Simulation summary

InGaAlP3 [P3m1]; GW (G0W0@LDA); calculated energy band gap 1.86 eV
GaAl4Sb5 [R3m]; LDA; hole effective mass m_h* harmonically averaged over directions 0.144 mₑ
TiZrCN [P4/mmm], under uniaxial strain of +3% in the [100] direction, other dimensions fixed; PBEsol; mean density of states in a window of roughly ±0.2 eV centred on E_F 0.331 states/eV per atom; mean magnitude of the group velocity on the Fermi surface 6.113 10⁵ m/s; strain energy E_s 13.67 meV per atom; uniaxial tensile stress (negative in compression) 12.94 GPa
LiBiSn2O6 [R3], P = 4 GPa; PBEsol; volumetric change -3.134 %
In2AlAs2Sb [Imm2]; r2SCAN (remark: doubtful: it includes the strain energy of another functional's geometry); formation energy -0.36 eV atom⁻¹
MgZn5O6 [P-4m2]; PBE; cell length a 3.273 Å; length of lattice vector c 13.81 Å; calculated density 5.021 g/cm3; average distance from each atom to its closest neighbor 1.998 Å; shortest Zn nearest-neighbour distance 2.002 Å; maximum first-shell bond length around zinc 2.006 Å
ordered ZnS0.5Te0.5 [R3m], +0.8% biaxial strain parallel to (0001); PBE+D3 (remark: without LO-TO splitting); highest Γ-point phonon frequency 303 cm⁻¹
4H-SiC, -0.75% biaxial strain parallel to (0001); HSE06@PBE; calculated energy band gap 3.13 eV; vs expt.: unstrained SiC (4H, P63mc): band gap 3.25 eV (298 K)
Ti2CoAl3 [Pmm2]; MACE-MPA-0 (machine-learned potential); formation energy -0.39 eV atom⁻¹
In3Cu5O4 [C2/m]; PBEsol; cell length a 10.11 Å; lattice parameter b 5.798 Å; length of lattice vector c 7.634 Å; calculated density 6.278 g/cm3; average distance from each atom to its closest neighbor 1.974 Å; lattice parameter β (conventional cell) 120.9 degrees
Al2PAs [P-4m2], on the lattice of Ga2PAs; PBEsol; bulk elastic modulus 85 GPa
beta-Pd3Mg; r2SCAN; calculated energy band gap 0.00 eV
SbNiS3 [C2/m], P = 4.5 GPa; rVV10; maximum first-shell bond length around sulfur 2.551 Å; volumetric change -6.207 %
ordered SrHf0.5Ti0.5O3 [I4/m], +2.25% biaxial strain parallel to (001); MACE-MPA-0+D3(BJ) (machine-learned potential); average volume per atom 13.2 Å³ per atom
Ga5AlP6 [Cm], +1% biaxial strain parallel to (001); PBEsol; average volume per atom 20.5 Å³ per atom
hexagonal Ni2In [P63/mmc]; MS2 (remark: doubtful); mean density of states in a window of roughly ±0.2 eV centred on E_F 0.665 states/eV per atom
cubic perovskite CsGeI3; GW (G0W0@PBE); calculated energy band gap 1.12 eV; vs expt.: CsGeI3 (phase not stated): band gap 1.6 eV (approximate value)
ordered PbS0.375Se0.625 [Pmm2]; PBEsol (remark: doubtful: the gap is so narrow that the bands may be crossed or inverted); calculated energy band gap 0.13 eV
Si2GeN4 [P2_1/m], +2% uniaxial deformation along [010]; PET-OMAD-S+D3(BJ) (machine-learned potential) (remark: without LO-TO splitting); highest Γ-point phonon frequency 1001 cm⁻¹
GeZrO4 [P2_1/m], -1% uniaxial deformation along [010]; PBE; electron band mass 1.16 mₑ
SnS2, free-standing 2D crystal; HSE06; calculated minimum direct energy gap 2.639 eV
Ti4C3N [Pm-3m]; PET-MAD-S 1.6 (machine-learned potential); minimum optical phonon frequency ω_min at the Γ point (imaginary modes negative) 253.9 cm⁻¹
ordered RbTa0.5Nb0.5S3 [Fm-3m], constrained to the K2TaNbS6 lattice; PET-MAD-S 1.6+D3(BJ) (machine-learned potential) (remark: without LO-TO splitting); highest Γ-point phonon frequency 475 cm⁻¹
PtNiGeSi [Pm], P = 5 GPa; PBEsol; average volume per atom 13.6 Å³ per atom